{"formula": "ordered Cd0.125Zn0.875P2", "sg": "#5", "case": "(001)-oriented surface", "xc": "r²SCAN", "ionisation potential from a semi-local functional [eV]": 4.60, "χ (semilocal DFT) [eV]": 3.04}
{"formula": "AlSi7C7N", "sg": "Pmn21", "xc": "r2SCAN+rVV10", "shear modulus [GPa]": 189, "E [GPa]": 444}
{"formula": "SrMgSbCl", "sg": "#166", "xc": "r2SCAN+rVV10", "net magnetization [μB per atom]": 0.0}
{"formula": "Pb8Ti15MoO40", "sg": "Pm", "xc": "r2SCANh", "formation energy from the elements [eV/atom]": -2.8}
{"formula": "Y15Ga3TeS11", "sg": "#1", "xc": "r²SCAN", "volume per atom [Å³/atom]": 23}
{"formula": "La3AlBr3", "sg": "#214", "xc": "r2SCAN+rVV10", "shear modulus [GPa]": 17, "E [GPa]": 42}
{"formula": "RhIrP", "sg": "#62", "case": "(101)-oriented surface", "xc": "r²SCAN", "work function φ [eV]": 5.1}
{"formula": "Ba2Nb5O9", "sg": "P4/mmm", "xc": "r²SCAN", "crystal density [g/cm3]": 6.86, "E_compound − E_competing phases [meV per atom]": -11, "cohesive energy [eV/atom]": 6.68, "electronic DOS g(EF) [per eV per atom]": 0.14}
{"formula": "Sc3Ti4WRu4Os4", "sg": "#225", "xc": "r²SCAN", "formation energy from the elements [eV/atom]": -0.6}
{"formula": "alpha-Mg2P2O7", "sg": "#14", "xc": "r²SCAN", "net magnetization [μB per atom]": 0.0}
{"formula": "Hf3Pt3CuInSn2", "sg": "#44", "case": "(121)-oriented surface", "xc": "r²SCAN", "surface energy σ [J m-2]": 1.8}
{"formula": "Li3FeAl2O6", "sg": "P43212", "xc": "r2SCAN+U", "shear modulus [GPa]": 45, "E [GPa]": 117}
{"formula": "YAg8Al4", "sg": "#139", "case": "(310)-oriented surface", "xc": "r²SCAN", "work function φ [eV]": 4.3}
{"formula": "Si2O3Se", "sg": "Cm", "case": "(111) surface", "xc": "r2SCAN+rVV10", "surface energy σ [J m-2]": 1.1}
{"formula": "GeNb7S16", "sg": "P-1", "xc": "r2SCAN+rVV10", "volume per atom [Å³/atom]": 20}
{"formula": "BeAl2SiO6", "sg": "Pnma", "xc": "r2SCAN+rVV10", "shear modulus [GPa]": 174, "E [GPa]": 426}